| Formula | Space group | Method | Density [g/cm³] | Energy above competing phases [meV/atom] | Cohesive energy [eV/atom] |
|---|---|---|---|---|---|
| LaFeAsO | P4/nmm | r2SCAN | 6.48 | -109 | 5.59 |